Relaxed structures from a DFT study of interstitial H at the P core of the perfect 60° dislocation in InP (F-43m)

They can include metastable forms and reference structures, such as a clean host or a free molecule. Learned potentials proposed many of the starting structures, and made any amorphous part.

The defect in the dipole's cell (HIn288P288, charge +1), relaxed in r2SCAN:
577
Lattice="19.6787 -20.5315 -0.9592 23.5939 20.5315 0.4259 0 0 16.707" pbc="T T T"
P 23.932 -3.85 -0.058
In 19.052 -2.976 -0.062
In 26.342 -2.99 -0.053
P 16.707 -3.878 0.045
P 21.712 -7.26 0.128
P 29.088 -7.181 0.142
In 24.117 -6.41 0.094
P 31.57 -3.563 0.093
P 21.527 -17.537 0.201
In 23.989 -16.663 0.191
P 24.146 -14.097 0.218
In 26.588 -13.253 0.231
P 26.645 -10.668 0.194
In 21.781 -9.82 0.201
In 29.077 -9.791 0.225
In 16.909 -6.419 0.212
In 31.514 -6.217 0.195
In 16.812 -16.678 0.266
P 16.953 -14.124 0.336
In 19.348 -13.241 0.261
P 19.381 -10.685 0.263
In 14.626 -9.849 0.399
P 14.552 -7.318 0.414
In 34.195 -2.888 0.408
P 11.487 -0.67 0.367
P 12.247 -10.71 0.534
In 12.08 -3.128 0.5
In 9.82 -6.617 0.643
P 42.124 -0.466 0.58
In 37.465 0.442 0.613
P 34.995 -0.412 0.694
P 7.409 -7.34 0.765
P 9.791 -4.122 0.793
P 38.006 2.96 0.766
In 5.349 -2.956 0.92
In 33.454 4.065 0.939
In 35.862 7.305 0.888
P 33.446 6.571 0.999
P 6.057 -0.466 1.142
In 1.298 0.466 1.1
P 31.096 3.184 1.065
In 31.018 10.675 1.104
In 8.56 0.437 1.215
P 9.235 2.924 1.218
In 28.663 7.347 1.173
P 28.62 9.871 1.205
In 11.825 3.634 1.3
P 11.783 6.271 1.265
P 26.315 6.419 1.302
In 14.201 7.222 1.325
P 14.21 9.834 1.26
P 21.488 9.813 1.341
In 16.647 10.677 1.326
In 23.885 10.689 1.303
P 23.946 13.246 1.341
P 16.72 13.26 1.327
In 26.339 14.142 1.289
In 26.451 3.875 1.356
P 19.124 6.392 1.386
In 21.528 7.252 1.37
In 19.165 14.094 1.366
P 19.385 16.657 1.434
P 26.535 16.694 1.387
In 21.838 17.546 1.439
P 14.945 -0.55 1.505
P 16.872 2.959 1.457
P 24.11 2.957 1.469
In 19.278 3.829 1.478
In 17.286 0.411 1.646
P 22.159 -0.466 1.723
P 29.318 -0.419 1.713
In 24.523 0.425 1.711
P 20.279 -3.852 2.047
In 22.662 -2.991 2.005
In 31.42 0.859 2.017
P 27.675 -3.802 2.072
In 15.509 -3.01 2.125
In 30.115 -2.892 2.119
P 25.373 -7.246 2.195
In 20.489 -6.403 2.21
In 27.793 -6.378 2.213
P 17.942 -17.569 2.344
In 20.362 -16.66 2.296
P 20.528 -14.102 2.343
In 22.945 -13.238 2.309
P 22.994 -10.672 2.29
P 30.278 -10.718 2.322
In 25.413 -9.819 2.276
P 18.109 -7.274 2.301
P 32.725 -7.158 2.305
In 15.809 -13.233 2.436
In 18.192 -9.822 2.356
P 15.809 -10.695 2.477
In 13.369 -6.498 2.526
In 35.196 -6.386 2.453
P 35.38 -3.807 2.503
In 11.05 -9.91 2.638
P 13.238 -3.979 2.559
In 37.894 -2.989 2.566
P 11.014 -7.4 2.71
P 38.554 -0.483 2.694
In 41.004 0.436 2.673
In 34.043 0.684 2.823
In 6.281 -6.451 2.87
In 8.769 -3.176 2.92
In 36.954 3.924 2.868
P 6.37 -3.914 2.993
P 34.563 3.163 3.004
P 37.017 6.451 2.961
In 32.263 7.371 3.103
P 2.438 -0.431 3.177
In 4.905 0.46 3.215
P 5.484 2.987 3.243
In 29.92 4.046 3.167
P 29.873 6.554 3.247
P 32.222 9.883 3.175
P 9.529 -0.736 3.291
In 7.986 3.813 3.295
P 8.107 6.392 3.287
In 10.572 7.196 3.341
In 27.445 10.721 3.305
In 13.005 10.75 3.334
P 13.148 2.843 3.405
P 27.65 3.009 3.449
P 15.457 6.373 3.429
In 25.118 7.278 3.394
P 17.862 9.812 3.419
P 25.068 9.828 3.385
In 20.283 10.667 3.429
P 20.358 13.233 3.449
P 27.477 13.26 3.366
In 22.774 14.111 3.437
In 13.557 0.258 3.457
In 15.564 3.788 3.51
In 22.902 3.84 3.546
P 22.74 6.394 3.461
In 17.881 7.237 3.463
P 22.999 16.669 3.512
In 25.419 17.586 3.486
P 20.523 2.966 3.584
P 18.549 -0.458 3.775
P 25.758 -0.472 3.834
In 20.922 0.424 3.782
In 28.075 0.498 3.763
P 23.931 -3.85 4.119
In 19.057 -2.977 4.119
In 26.341 -2.989 4.123
P 16.714 -3.88 4.232
P 21.712 -7.26 4.305
P 29.087 -7.188 4.317
In 24.116 -6.411 4.272
P 31.568 -3.567 4.269
P 21.518 -17.537 4.381
In 16.814 -16.677 4.442
In 23.974 -16.661 4.374
P 24.141 -14.095 4.399
In 26.584 -13.253 4.413
In 19.349 -13.241 4.438
P 19.38 -10.684 4.441
P 26.643 -10.669 4.373
In 21.781 -9.821 4.379
In 29.077 -9.8 4.398
In 16.91 -6.419 4.393
In 31.513 -6.222 4.37
P 11.416 -0.627 4.438
P 16.954 -14.124 4.514
In 14.627 -9.853 4.581
P 14.556 -7.324 4.602
In 34.192 -2.889 4.583
P 12.246 -10.709 4.711
In 12.058 -3.082 4.651
In 9.824 -6.622 4.818
P 42.126 -0.466 4.751
In 37.46 0.442 4.787
P 7.41 -7.339 4.936
P 34.991 -0.413 4.87
P 38.008 2.96 4.943
P 9.799 -4.132 4.976
In 5.341 -2.943 5.097
In 33.454 4.064 5.115
In 35.861 7.306 5.065
P 31.096 3.181 5.242
P 33.447 6.569 5.175
P 6.029 -0.457 5.301
In 8.556 0.387 5.338
In 1.303 0.464 5.267
In 28.664 7.348 5.348
In 31.017 10.677 5.278
P 9.216 2.896 5.373
P 11.777 6.258 5.438
P 14.208 9.829 5.435
P 28.62 9.872 5.379
In 11.798 3.615 5.463
In 26.452 3.876 5.532
P 26.316 6.42 5.478
In 14.193 7.214 5.5
In 21.523 7.25 5.545
P 21.485 9.811 5.516
In 16.645 10.674 5.501
In 23.883 10.689 5.48
P 23.944 13.246 5.517
P 16.72 13.258 5.502
In 19.166 14.094 5.539
In 26.337 14.144 5.467
P 16.863 2.957 5.627
P 24.112 2.957 5.645
P 19.119 6.389 5.56
P 19.389 16.657 5.606
P 26.531 16.694 5.562
In 21.845 17.546 5.605
P 14.92 -0.553 5.665
In 19.271 3.825 5.652
In 17.264 0.406 5.815
P 22.165 -0.466 5.903
P 29.318 -0.42 5.889
In 24.528 0.425 5.889
P 20.283 -3.853 6.227
P 27.675 -3.803 6.247
In 22.665 -2.992 6.184
In 31.421 0.857 6.197
In 15.496 -3.003 6.299
In 30.115 -2.894 6.295
P 25.373 -7.248 6.373
In 20.49 -6.404 6.389
In 27.793 -6.38 6.387
P 17.941 -17.57 6.522
In 20.361 -16.66 6.477
P 20.527 -14.102 6.522
In 22.945 -13.238 6.49
P 22.994 -10.672 6.47
P 30.277 -10.722 6.498
In 18.192 -9.822 6.534
In 25.414 -9.822 6.456
P 18.11 -7.274 6.482
P 32.724 -7.16 6.481
In 15.81 -13.235 6.615
In 35.196 -6.387 6.627
P 15.81 -10.696 6.658
In 13.359 -6.477 6.696
P 13.214 -3.955 6.719
P 35.379 -3.809 6.678
In 37.893 -2.991 6.736
In 11.051 -9.909 6.816
In 40.996 0.436 6.84
P 11.012 -7.399 6.891
P 38.549 -0.484 6.867
In 6.277 -6.455 7.039
In 34.045 0.684 7.002
In 36.955 3.923 7.044
In 8.76 -3.182 7.087
P 37.017 6.45 7.138
P 6.362 -3.921 7.163
P 34.562 3.164 7.182
In 29.921 4.045 7.342
In 32.264 7.369 7.279
P 32.223 9.88 7.348
P 9.507 -0.74 7.447
P 2.421 -0.433 7.353
In 4.887 0.457 7.369
P 5.479 2.982 7.42
P 29.873 6.552 7.422
In 7.988 3.795 7.451
P 8.107 6.378 7.463
In 10.57 7.191 7.511
In 13.003 10.748 7.507
In 27.444 10.717 7.479
P 27.474 13.255 7.542
In 13.542 0.262 7.619
P 13.144 2.845 7.573
P 27.65 3.008 7.626
P 15.456 6.373 7.604
P 22.739 6.393 7.635
In 17.88 7.236 7.638
In 25.117 7.276 7.569
P 17.86 9.811 7.595
P 25.067 9.826 7.561
In 20.281 10.665 7.605
P 20.354 13.231 7.625
In 22.769 14.109 7.611
In 15.562 3.788 7.681
In 22.902 3.839 7.72
P 22.989 16.666 7.686
In 25.406 17.584 7.655
P 20.523 2.965 7.756
P 18.547 -0.459 7.941
In 28.076 0.497 7.941
P 25.759 -0.473 8.012
In 20.921 0.423 7.955
P 23.933 -3.85 8.297
In 19.052 -2.976 8.293
In 26.343 -2.99 8.301
In 24.118 -6.411 8.449
P 16.706 -3.874 8.407
P 31.57 -3.565 8.445
P 21.713 -7.26 8.483
P 29.087 -7.186 8.492
In 31.514 -6.22 8.544
P 21.523 -17.54 8.56
In 16.812 -16.681 8.62
In 23.985 -16.663 8.553
P 24.145 -14.098 8.58
In 26.591 -13.264 8.59
In 19.348 -13.242 8.616
P 19.381 -10.686 8.618
P 26.646 -10.677 8.551
In 21.781 -9.821 8.557
In 29.077 -9.796 8.57
In 16.907 -6.414 8.569
P 11.392 -0.619 8.597
P 16.954 -14.127 8.691
In 14.624 -9.844 8.756
P 14.549 -7.311 8.771
In 12.043 -3.07 8.82
In 34.195 -2.889 8.76
P 12.247 -10.71 8.887
P 42.105 -0.468 8.923
In 9.818 -6.617 8.995
P 34.995 -0.413 9.048
In 37.466 0.44 8.966
P 7.408 -7.348 9.105
P 38.006 2.959 9.12
P 9.784 -4.124 9.157
In 35.862 7.305 9.241
In 5.32 -2.961 9.262
In 33.454 4.066 9.292
P 6.013 -0.476 9.448
In 1.27 0.467 9.43
P 31.096 3.184 9.419
P 33.446 6.571 9.353
In 8.539 0.369 9.496
P 9.228 2.874 9.531
In 28.663 7.343 9.524
In 31.018 10.668 9.451
In 11.804 3.62 9.63
P 11.78 6.261 9.614
P 14.208 9.831 9.611
P 28.619 9.867 9.553
In 26.33 14.135 9.641
In 26.451 3.873 9.708
P 19.123 6.39 9.733
P 26.314 6.416 9.653
In 14.197 7.219 9.675
In 21.526 7.249 9.72
P 21.484 9.81 9.691
In 16.645 10.675 9.677
In 23.881 10.685 9.655
P 23.938 13.242 9.692
P 16.717 13.258 9.678
In 19.162 14.092 9.715
P 26.513 16.686 9.732
P 14.922 -0.541 9.834
P 16.871 2.959 9.796
P 24.11 2.956 9.821
In 19.278 3.827 9.825
P 19.379 16.655 9.78
In 21.831 17.543 9.776
In 17.275 0.408 9.982
P 22.16 -0.466 10.08
P 29.32 -0.42 10.067
In 24.525 0.424 10.066
P 20.281 -3.852 10.401
P 27.677 -3.803 10.425
In 22.664 -2.992 10.359
In 31.421 0.859 10.372
P 25.375 -7.248 10.549
In 15.5 -2.993 10.476
In 30.117 -2.893 10.472
P 22.995 -10.672 10.646
In 25.415 -9.822 10.629
In 20.49 -6.403 10.564
In 27.795 -6.38 10.564
P 17.94 -17.572 10.7
In 20.359 -16.661 10.651
P 20.527 -14.104 10.698
In 22.943 -13.238 10.667
P 30.278 -10.71 10.672
In 18.191 -9.822 10.71
P 18.109 -7.274 10.655
P 32.726 -7.153 10.657
In 15.808 -13.234 10.789
P 15.809 -10.695 10.83
In 35.199 -6.383 10.804
In 13.359 -6.472 10.871
P 13.214 -3.943 10.886
P 35.382 -3.805 10.856
In 37.897 -2.989 10.917
In 11.051 -9.909 10.991
P 38.555 -0.483 11.048
In 41.005 0.433 11.027
P 11.013 -7.399 11.063
In 6.27 -6.487 11.208
In 34.045 0.684 11.178
In 36.954 3.923 11.222
P 6.324 -3.955 11.332
In 8.713 -3.205 11.263
P 37.016 6.45 11.315
P 34.562 3.164 11.359
P 2.381 -0.434 11.516
In 4.828 0.465 11.459
In 29.92 4.046 11.52
In 32.263 7.372 11.457
P 32.221 9.884 11.528
P 5.498 2.965 11.602
In 8.018 3.769 11.604
P 8.118 6.362 11.643
P 29.872 6.554 11.6
P 9.33 -0.733 11.67
In 10.575 7.208 11.679
In 25.115 7.27 11.746
P 25.061 9.818 11.737
In 27.439 10.704 11.653
In 13.007 10.757 11.682
P 27.462 13.24 11.717
In 13.656 0.364 11.816
P 13.167 2.904 11.762
P 27.649 3.009 11.803
P 15.469 6.393 11.781
P 22.736 6.389 11.812
In 17.894 7.245 11.813
P 17.865 9.818 11.771
In 20.284 10.667 11.78
P 20.351 13.232 11.8
In 22.764 14.106 11.786
In 25.385 17.579 11.819
P 20.52 2.964 11.934
In 15.6 3.813 11.854
In 22.9 3.836 11.898
P 22.972 16.664 11.859
P 18.538 -0.459 12.12
In 20.915 0.422 12.133
In 28.076 0.498 12.117
P 25.759 -0.473 12.188
P 23.933 -3.85 12.473
In 19.056 -2.975 12.469
In 26.343 -2.99 12.477
P 11.419 -0.694 12.469
In 24.118 -6.41 12.625
P 16.711 -3.878 12.575
P 31.571 -3.565 12.623
P 21.523 -17.537 12.735
In 23.981 -16.669 12.723
P 26.647 -10.676 12.724
In 21.78 -9.82 12.732
In 29.077 -9.796 12.75
P 21.713 -7.259 12.658
P 29.088 -7.186 12.67
In 16.909 -6.42 12.743
In 31.515 -6.219 12.723
In 16.812 -16.679 12.797
P 24.146 -14.103 12.752
In 26.589 -13.262 12.758
In 19.347 -13.241 12.791
P 19.381 -10.685 12.793
P 16.953 -14.125 12.866
In 14.624 -9.847 12.929
P 14.55 -7.315 12.942
In 34.196 -2.888 12.938
In 12.043 -3.139 13.011
P 12.245 -10.709 13.064
P 42.127 -0.466 13.111
In 37.465 0.44 13.143
In 9.819 -6.636 13.171
P 34.995 -0.413 13.225
P 7.404 -7.341 13.289
P 9.775 -4.136 13.315
P 38.006 2.959 13.297
In 5.207 -3.123 13.437
In 35.861 7.305 13.418
H 7.057 -0.566 13.537
In 33.453 4.066 13.469
P 33.445 6.571 13.529
P 5.639 -0.617 13.612
In 1.298 0.469 13.629
P 31.095 3.184 13.596
In 31.016 10.672 13.633
P 9.384 3.09 13.736
In 28.662 7.346 13.702
P 28.618 9.87 13.733
In 11.929 3.795 13.842
P 11.828 6.378 13.796
P 26.314 6.418 13.831
P 14.227 9.872 13.79
In 23.87 10.666 13.834
In 26.299 14.082 13.82
In 9.725 0.616 13.856
In 26.45 3.874 13.886
P 19.118 6.386 13.914
In 21.521 7.241 13.899
In 14.247 7.276 13.858
P 21.474 9.8 13.87
In 16.664 10.697 13.856
P 23.909 13.218 13.871
P 16.727 13.275 13.857
In 19.172 14.101 13.895
P 26.414 16.625 13.915
P 14.895 -0.542 14.024
P 16.865 2.959 13.981
P 24.11 2.956 13.999
In 19.275 3.823 14.007
P 19.39 16.662 13.962
In 21.844 17.547 13.964
P 29.319 -0.419 14.244
In 17.261 0.408 14.162
In 24.525 0.425 14.242
P 22.161 -0.466 14.254
In 22.664 -2.992 14.535
P 20.281 -3.852 14.578
P 27.676 -3.803 14.602
In 15.501 -3.009 14.64
In 30.116 -2.892 14.649
In 31.421 0.859 14.551
P 25.374 -7.247 14.724
In 20.49 -6.403 14.74
In 27.794 -6.379 14.742
In 20.36 -16.659 14.83
In 22.944 -13.237 14.839
P 22.995 -10.672 14.821
In 25.415 -9.821 14.804
P 18.11 -7.275 14.831
P 32.727 -7.15 14.837
P 17.941 -17.57 14.876
P 20.527 -14.102 14.874
P 30.279 -10.701 14.856
In 18.192 -9.823 14.886
In 15.808 -13.234 14.965
P 15.809 -10.695 15.005
In 13.362 -6.489 15.046
In 35.2 -6.381 14.984
P 35.383 -3.804 15.034
P 13.221 -3.959 15.073
In 37.898 -2.988 15.096
In 11.051 -9.911 15.169
P 11.012 -7.4 15.243
P 38.556 -0.482 15.225
In 41.005 0.435 15.205
In 6.289 -6.454 15.402
In 8.775 -3.176 15.429
In 34.045 0.684 15.355
In 36.954 3.924 15.398
P 6.37 -3.91 15.51
P 34.562 3.164 15.535
P 37.016 6.45 15.491
In 32.263 7.371 15.634
P 2.429 -0.429 15.716
In 29.92 4.046 15.697
P 32.221 9.884 15.705
In 4.896 0.471 15.807
P 5.512 2.981 15.761
In 8.024 3.806 15.833
P 8.118 6.389 15.814
P 29.872 6.554 15.777
In 27.447 10.718 15.836
P 9.598 -0.748 15.939
P 13.162 2.855 15.942
In 10.578 7.22 15.881
In 25.118 7.276 15.925
P 25.069 9.826 15.915
In 13.009 10.762 15.867
P 27.48 13.258 15.896
In 13.586 0.262 16.035
P 27.649 3.009 15.98
In 15.581 3.792 16.048
P 15.467 6.38 15.963
P 22.739 6.392 15.991
In 17.889 7.24 15.996
P 17.864 9.815 15.95
In 20.284 10.667 15.961
P 20.353 13.232 15.982
In 22.768 14.108 15.972
P 22.982 16.668 16.05
In 25.397 17.586 16.034
P 20.522 2.965 16.114
In 22.902 3.838 16.076
P 18.537 -0.458 16.294
In 20.915 0.422 16.306
In 28.075 0.498 16.294
P 25.758 -0.473 16.365
